First-principles data

Calculations on Sc on Si's site at the Si core of the basal 90° Shockley partial in SiC (#186) (4H polytype, Burgers vector 1/3⟨1-100⟩, line along ⟨11-20⟩, glide plane (0001), core structure: glide set, with the double-period reconstruction, one defect per 12.3 Å of line) with DFT (r2SCAN) (remark: not checked against measurements) yield a charge transition level ε(+1/0) at the dislocation core, relative to the bulk VBM of 1.11 eV, a charge transition level ε(0/-1) at the dislocation core, relative to the bulk VBM of 1.20 eV and an ε(0/-1) − E$_{VBM}$ in the bulk of 0.23 eV.